Computed values

SevenNet-0 (machine-learned potential) predicts that VKAg2F6 [Fm-3m] has a volume of 16.6 Å³ per atom.
PET-OMAD-S (machine-learned potential) gives HfZrSe4 [I41/a] a volume of 23.6 Å³ per atom.